1. platinum (Pt) (Fm3̄m, #225), suspended (110)-oriented film, 1.11 nm in thickness,, at 300 K, for charge transport in the [001] direction in a slab of 8 atomic planes: DFT (PBEsol) (remark: not checked against measurements) ballistic conductance per width (Fermi level shifted by -0.2 eV) 23.6 G₀/nm, ballistic conductance per width (Fermi level shifted by -0.1 eV) 25.4 G₀/nm, ballistic conductance per width (Fermi level shifted by +0.1 eV) 20.3 G₀/nm, ballistic conductance per width (Fermi level shifted by +0.2 eV) 16.7 G₀/nm
2. amorphous indium zinc oxide with an atomic In:Zn ratio of 1:2, In atom (bonded to 5 O; 3.21 Å from the defect) at an O vacancy holding one H (charge -1; as H on metal; the missing O was bonded to 1 In and 2 Zn; nearest metals Zn at 1.8 Å, Zn at 2.0 Å, In at 2.2 Å, In at 3.2 Å and Zn at 3.3 Å): HSE06 on r2SCAN geometries (remark: such values missed their lab check, which had only other elements; a learned potential made the glass; it may ionize in a larger cell; metals trap two of the electrons, and in HSE06 such forms are almost never as stable as charge +1) quadrupole coupling C_Q of ¹¹⁵In 331 MHz
3. monoclinic ZrO2 (P21/c), Re on Zr's site, net spin 2 μB at charge -1 and 1 μB at charge -2, in a metastable form at charge -2: HSE06 hybrid DFT (remark: one charge is never the lowest (negative U); such values missed their lab check) relaxation energy (charge -1, from the geometry of charge -2) 1.51 eV, Huang Rhys factor (charge -1, from the geometry of charge -2) 54, effective phonon energy (charge -1, along the -1/-2 configuration coordinate) 24 meV, effective phonon energy (charge -2, along the -1/-2 configuration coordinate) 19 meV
4. gas-phase dissociative ionization e⁻ + BEt2 → BEt⁺ (rearranged) + C2H5 + 2 e⁻: ωB97M-V//ωB97X-D3(BJ) (remark: not checked against measurements) thermochemical threshold energy at 0 K 11.51 eV